## NbWTi2O8 [#8]
DFT (r2SCAN) results
ρ_calc: 5.586 g/cc
mean NN distance: 1.868 Å
length of lattice vector a: 12.81 Å
unit-cell parameter b: 3.804 Å
c lattice constant: 6.579 Å
conventional-cell β: 111.9 degrees

## SrO2 [#139]
DFT (PBEsol) results
ρ_calc: 4.825 g/cc
mean NN distance: 1.850 Å
length of lattice vector a: 3.523 Å
c lattice constant: 6.633 Å
mean distance between the strontium site and the 10 closest atoms: 2.594 Å
measured: density = 4.78 g/cm³ (tetragonal, 298 K), a = 5.03 Å (CaC2 type, larger face-centred tetragonal cell)

## Ba3ZnP2Se [#123]
DFT (PBE) results
ρ_calc: 4.237 g/cc
mean NN distance: 2.795 Å
length of lattice vector a: 4.692 Å
c lattice constant: 11.01 Å
mean distance between the selenium site and the 6 closest atoms: 3.280 Å

## YLaN2 [#123]
DFT-LDA results
ρ_calc: 6.670 g/cc
mean NN distance: 2.515 Å
length of lattice vector a: 3.556 Å
c lattice constant: 5.036 Å
mean distance between the lanthanum site and the 6 closest atoms: 2.516 Å

## Ga3Al2P5 [I-4m2]
DFT (PBE) results
ρ_calc: 3.326 g/cc
mean NN distance: 2.383 Å
length of lattice vector a: 3.897 Å
c lattice constant: 27.49 Å
mean distance between the phosphorus site and the 4 closest atoms: 2.384 Å

## ZrSSe [#156]
PBE+D3(BJ) results
ρ_calc: 4.878 g/cc
mean NN distance: 2.595 Å
length of lattice vector a: 3.681 Å
c lattice constant: 5.867 Å
mean distance between the zirconium site and the 6 closest atoms: 2.618 Å

## Hf2Cu [#227]
DFT (PBE) results
ρ_calc: 11.23 g/cc
mean NN distance: 2.963 Å
length of lattice vector a: 7.924 Å
mean distance between the hafnium site and the 6 closest atoms: 2.802 Å

## InAu2As2P [#156]
DFT (PBEsol) results
ρ_calc: 7.982 g/cc
mean NN distance: 2.463 Å
length of lattice vector a: 3.992 Å
c lattice constant: 20.79 Å
mean distance between the gold site and the 4 closest atoms: 2.459 Å

## ZrAlN2 [#164]
DFT (PBE) results
ρ_calc: 5.727 g/cc
mean NN distance: 2.153 Å
length of lattice vector a: 3.016 Å
c lattice constant: 5.383 Å
mean distance between the aluminum site and the 6 closest atoms: 2.101 Å

## CdPbS2 [Pmmn]
DFT (PBEsol) results
ρ_calc: 7.006 g/cc
mean NN distance: 2.728 Å
length of lattice vector a: 3.952 Å
unit-cell parameter b: 5.781 Å
c lattice constant: 7.961 Å
mean distance between the cadmium site and the 6 closest atoms: 2.751 Å

## Hg2BiCl [R3m]
DFT (PBE) results
ρ_calc: 7.021 g/cc
mean NN distance: 2.886 Å
length of lattice vector a: 4.970 Å
c lattice constant: 21.42 Å
mean distance between the bismuth site and the 4 closest atoms: 2.860 Å

## L12 Ni3Au
DFT (PBEsol) results
ρ_calc: 12.85 g/cc
mean NN distance: 2.573 Å
length of lattice vector a: 3.639 Å
mean distance between the nickel site and the 12 closest atoms: 2.573 Å